Calculations on rhodium at the titanium position in rutile titanium dioxide (charge +1, spin 1, about Cs symmetry, nucleus: Ti with 6 O at 1.92 to 2.04 Å, 2.99 Å from the atom with the most spin, mean of 2 alike) with HSE06 (remark: hardly checked against measurements for such a metal) yield a ⁴⁷Ti isotropic hyperfine coupling constant of 0.52 MHz and a dipolar hyperfine constant T for ⁴⁷Ti (A∥ = a_iso + 2T) of -0.15 MHz.